Q: What does DFT-LDA give for C$_{2}$MoS$_{2}$W [Cm]?
A: The shortest distance between two atoms is 1.412 Å.

Task: estimate the DFT-LDA result for Ge$_{2}$Si$_{4}$W$_{3}$ [C2/m].
Answer: shortest distance between two atoms 2.575 Å

Task: estimate the DFT (PBE) result for CdMgO$_{4}$Zn$_{2}$ [Cm].
Answer: shortest distance between two atoms 1.968 Å

Q: What does r2SCAN meta-GGA give for CuInSSe [Cc]?
A: The shortest distance between two atoms is 2.285 Å.